With r2SCAN with HSE06 band edges, we obtain for a S_O center in HZO in No. 4 (an ordered alloy, on the 2a site with 2 Zr + 1 Hf + 1 O neighbours at a mean 2.21 Å) (remark: such peaks were too low in GaN) a PL peak position for radiative electron capture by the +2 charge state of 0.96 eV.

Calculations on a Ni_i center in anosovite-type tantalum(V) nitride with r2SCAN with HSE06 band edges (remark: a lower state may be missing; such peaks were too low in GaN) yield a PL peak position for radiative electron capture by the +2 charge state of 0.53 eV.

Calculations on W on Al's site in ScAl7N8 in Cm (an ordered alloy, on the 2a site with 4 N neighbours at a mean 1.91 Å) with r2SCAN with HSE06 band edges (remark: such peaks were too low in GaN) yield a PL peak position for radiative electron capture by the +2 charge state of 2.15 eV.

With r2SCAN+rVV10 with HSE06 band edges, we obtain for a Fe_Cd center in zinc-blende cadmium telluride in No. 216 (remark: such peaks were too low in GaN; this method missed its lab check on levels) a PL peak position for radiative electron capture by the +1 charge state of 0.99 eV.

With r2SCAN with HSE06 band edges, we obtain for Ca on Si's site in β-Si3N4 in P63/m (remark: such peaks were too low in GaN) a PL peak position for radiative electron capture by the -1 charge state of 2.53 eV.

With r2SCAN with HSE06 band edges, we obtain for a Zn_i center in monoclinic zirconia (remark: a lower state may be missing; such peaks were too low in GaN) a PL band maximum ħω_max for radiative capture of a VBM hole in charge state 0 of 2.83 eV.

Calculations on Ru on Hf's site in HfO2 in Pca21 with r2SCAN with HSE06 band edges (remark: such peaks were too low in GaN) yield a PL peak position for radiative electron capture by the 0 charge state of 2.38 eV.

With r2SCAN+rVV10 with HSE06 band edges, we obtain for a Co_i center in zinc-blende aluminum antimonide (remark: a lower state may be missing; such peaks were too low in GaN) a PL band maximum ħω_max for radiative capture of a VBM hole in charge state 0 of 1.12 eV.

Calculations on a S_O center in α-quartz silica with r2SCAN with HSE06 band edges (remark: such peaks were too low in GaN) yield a PL peak position for radiative electron capture by the +1 charge state of 5.04 eV.